Simulation summary

Calculations on an In atom (bonded to 6 O at 2.15 to 2.31 Å) in amorphous 2:1:3 indium-gallium-zinc oxide (quenched, defect-free, sample ID 1) with HSE06 on r2SCAN geometries (remark: such values missed their lab check, which had only other elements; a learned potential made the glass; the sign means little, as η is near 1) yield an indium-115 quadrupolar coupling C_Q of -109 MHz.
With LAK on r2SCAN geometries, we obtain for an In atom (bonded to 6 O; to 5 O without the defect; 2.78 Å from the defect) at interstitial H (charge -1; as a hydroxyl; nearest metals Zn at 2.2 Å, Zn at 2.4 Å, In at 2.8 Å, Ga at 2.9 Å and Zn at 3.1 Å) in amorphous InGaZnO4 (remark: such values missed their lab check, which had only other elements; a learned potential made the glass; metals trap two of the electrons, and in HSE06 such forms are almost never as stable as charge +1; includes a lasting rearrangement of the glass) an indium-115 quadrupolar coupling C_Q of 108 MHz.
With HSE06 on r2SCAN geometries, we obtain for an In atom (bonded to 6 O; 3.68 Å from the defect) at interstitial H (charge -1; as H on metal; nearest metals Zn at 1.7 Å, Ga at 1.9 Å, Ga at 2.5 Å, Ga at 2.8 Å and Zn at 3.1 Å) in amorphous 1:2:1 indium-gallium-zinc oxide (remark: such values missed their lab check, which had only other elements; a learned potential made the glass; usually not the lowest form at this charge; includes a lasting rearrangement of the glass) an indium-115 quadrupolar coupling C_Q of 185 MHz.
Calculations on an In atom (bonded to 5 O; to 6 O without the defect; 3.38 Å from the defect) at interstitial H (charge -1; as a hydroxyl; nearest metals Zn at 2.4 Å, Zn at 2.5 Å, In at 2.5 Å, In at 2.9 Å and In at 3.3 Å) in amorphous 5:1:3 indium-gallium-zinc oxide with DFT-r2SCAN (remark: such values missed their lab check, which had only other elements; a learned potential made the glass; it may ionize in a larger cell; metals trap two of the electrons, and in HSE06 such forms are almost never as stable as charge +1; includes a lasting rearrangement of the glass) yield an indium-115 quadrupolar coupling C_Q of -292 MHz and a quadrupole asymmetry parameter η of 0.80.
With LAK on r2SCAN geometries, we obtain for an In atom (bonded to 5 O; 3.67 Å from the defect) at interstitial H (charge -1; as a hydroxyl; nearest metals In at 2.9 Å, In at 2.9 Å, In at 2.9 Å, In at 3.0 Å and In at 3.0 Å) in amorphous In2O3 (remark: such values missed their lab check, which had only other elements; a learned potential made the glass; it may ionize in a larger cell; metals trap two of the electrons, and in HSE06 such forms are almost never as stable as charge +1; includes a lasting rearrangement of the glass) an indium-115 quadrupolar coupling C_Q of 118 MHz.
Calculations on an In atom (bonded to 6 O; 2.66 Å from the defect) at an O vacancy holding two H (charge +2; as one H on metal and a hydroxyl; the missing O was bonded to 3 In; nearest metals In at 1.9 Å, In at 2.1 Å, In at 2.3 Å, In at 3.1 Å and Ga at 3.3 Å) in amorphous 2:1:1 indium-gallium-zinc oxide with LAK on r2SCAN geometries (remark: such values missed their lab check, which had only other elements; a learned potential made the glass) yield an indium-115 quadrupolar coupling C_Q of 270 MHz.
Calculations on an In atom (bonded to 6 O at 2.09 to 2.26 Å) in non-crystalline In-Zn oxide of metal composition In:Zn = 1:1 (quenched, defect-free, sample ID 2) with LAK on r2SCAN geometries (remark: such values missed their lab check, which had only other elements; a learned potential made the glass) yield an indium-115 quadrupolar coupling C_Q of 139 MHz.
With DFT-r2SCAN, we obtain for an In atom (with a share of the trapped electrons; neighbours O at 2.12, 2.14, 2.30 and 2.37 Å; nearest metal In at 2.87 Å; 1.69 Å from the defect) at an O vacancy holding one H (charge -1; as H on metal; the missing O was bonded to 2 In and 2 Zn; nearest metals In at 1.3 Å, In at 1.7 Å, In at 2.8 Å, Zn at 3.8 Å and Ga at 3.8 Å) in amorphous 3:1:2 indium-gallium-zinc oxide (remark: such values missed their lab check, which had only other elements; a learned potential made the glass; metals trap two of the electrons, and in HSE06 such forms are almost never as stable as charge +1) an indium-115 quadrupolar coupling C_Q of 373 MHz and a quadrupole asymmetry parameter η of 0.47.
Calculations on an In atom (bonded to 6 O; 2.94 Å from the defect) at interstitial H (charge +1; as a hydroxyl; nearest metals Ga at 2.4 Å, Ga at 2.4 Å, In at 2.9 Å, In at 3.1 Å and Ga at 3.1 Å) in amorphous 2:2:1 indium-gallium-zinc oxide with LAK on r2SCAN geometries (remark: such values missed their lab check, which had only other elements; a learned potential made the glass) yield an indium-115 quadrupolar coupling C_Q of -140 MHz.
Calculations on an In atom (bonded to 5 O; 2.90 Å from the defect) at interstitial H (charge -1; as H on metal; nearest metals In at 2.0 Å, In at 2.0 Å, In at 2.8 Å, In at 2.9 Å and In at 3.0 Å) in amorphous 3:1:1 indium-gallium-zinc oxide with LAK on r2SCAN geometries (remark: such values missed their lab check, which had only other elements; a learned potential made the glass; usually not the lowest form at this charge; includes a lasting rearrangement of the glass) yield an indium-115 quadrupolar coupling C_Q of 178 MHz.
With HSE06 on r2SCAN geometries, we obtain for an In atom (bonded to 5 O; 2.27 Å from the defect) at an O vacancy (charge +2; the missing O was bonded to 3 In and 1 Ga; nearest metals Ga at 1.9 Å, In at 2.3 Å, In at 2.5 Å, In at 2.5 Å and In at 3.4 Å) in non-crystalline In-Ga oxide of metal composition In:Ga = 3:1 (remark: such values missed their lab check, which had only other elements; a learned potential made the glass; includes a lasting rearrangement of the glass) an indium-115 quadrupolar coupling C_Q of -395 MHz.
Calculations on an In atom (bonded to 5 O; 3.64 Å from the defect) at an O vacancy (charge +2; the missing O was bonded to 1 Ga and 3 Zn; nearest metals Zn at 1.8 Å, Zn at 2.3 Å, Zn at 2.3 Å, Ga at 2.3 Å and Ga at 3.2 Å) in amorphous In-Ga-Zn oxide (In:Ga:Zn = 1:1:4) with DFT-r2SCAN (remark: such values missed their lab check, which had only other elements; a learned potential made the glass; includes a lasting rearrangement of the glass) yield an indium-115 quadrupolar coupling C_Q of 202 MHz and a quadrupole asymmetry parameter η of 0.82.